Calculated properties

HSE06 hybrid DFT run on tetragonal Pt₃Cu (P4/mmm), (110) surface, 7.7-Å-thick slab (remark: doubtful: it includes the strain energy of another functional's geometry) finished: surface energy σ = 1.86 J m-2
r2SCAN meta-GGA run on cubic Cs₂LuAgCl₆ (Fm3̄m), neutral chlorine vacancy (VCl), 40 atoms per supercell finished: net μ_spin per cell = 1 μB, maximum spin magnetic moment on a single atom = 0.347 μB
DFT-LDA run on trigonal Ir₂CoAl (P3m1) finished: calculated band gap Eg = 0.00 eV
DFT (PBEsol) run on tetragonal HfTiNbSn (P4mm), (110) surface, 7.4-Å-thick slab finished: electronic density of states near the Fermi level (within about 0.2 eV) = 0.948 states/eV per atom
HSE06 hybrid DFT run on LaZrPd₂Sb₂, (112̄0)-oriented film, ca. 9 Å thick, in the ordered crystal's own setting, outermost La sites occupied by Gd (remark: doubtful: the cells may be in different spin or electronic states, so their differences needn't come from the stated change) finished: workfunction = 4.00 eV
r2SCAN meta-GGA run on rhombohedral ordered In₀.₅Ga₀.₅MnO₃ (R3), neutral antisite indium on the manganese sublattice (InMn) (site 1 of 2), 40 atoms per supercell finished: net μ_spin per cell = 28 μB, maximum spin magnetic moment on a single atom = 4.061 μB
DFT (PBEsol) run on tetragonal BaMnRhP₂ (I4̄m2), neutral phosphorus vacancy (VP), 25 atoms per supercell finished: electronic density of states near the Fermi level (within about 0.4 eV) = 0.610 states/eV per atom, spin polarization near EF = -23.81 %, net μ_spin per cell = 5.256 μB, maximum spin magnetic moment on a single atom = 2.680 μB
r2SCAN meta-GGA run on trigonal TlSbTeO₆ (P312), (112̄0) surface, 5.3-Å-thick slab finished: average nearest-neighbor distance = 1.934 angstrom, separation of the film's two opposite outermost atomic planes = 5.168 angstrom, shortest nearest-neighbor distance = 1.793 angstrom